First-principles data

Q: What does GGA-PBEsol give for the (100) surface of Fe2CoNi (space group Pmma) (3.5 Å film)?
A: The workfunction is 4.73 eV.

Q: What does r²SCAN give for P substituting for S in O1 Pa1 S1 (space group F-43m, cubic) (1 of 8 replaced)?
A: The unit-cell parameter a is 6.037 Å, the average of the 4 shortest interatomic distances from the doping site is 2.629 Å and the per-atom volume change ΔV/V0 is 0.454 %.

Task: estimate the GGA-PBEsol result for Ba1 Hf2 O6 Pb1 (space group I4mm, tetragonal) (remark: doubtful).
Answer: hole effective mass (harmonic mean over directions) 1.101 mₑ

Task: estimate the r²SCAN result for In substituting for Pd in SrPd2As2 (space group P4/mmm) (25% In).
Answer: electronic DOS in a window of about ±0.4 eV centered on the Fermi energy 0.329 states/eV per atom

Q: What does GGA-PBEsol give for Cu5 Zn2(11-20) surface (space group R-3m, rhombohedral) (5.3 Å thick film)?
A: The workfunction is 4.01 eV.

Task: estimate the GGA-PBE result for Ag substituting for Ti (site 1 of 3) in Si4 Ta1 Ti3 (space group Pmmm, orthorhombic) (1 of 12 replaced).
Answer: substitution energy E_sub 2.24 eV

Task: estimate the GGA-PBE result for Hf1 Si4 Ti1(110) surface (space group F222, orthorhombic) (4.3 Å thick film).
Answer: electronic DOS in a window of about ±0.2 eV centered on the Fermi energy 0.484 states/eV per atom

Q: What does HSE06@PBE give for CuPt-ordered GaAlAs2(11-20) surface (16.0 Å thick film)?
A: The calculated VBM–CBM gap is 1.54 eV.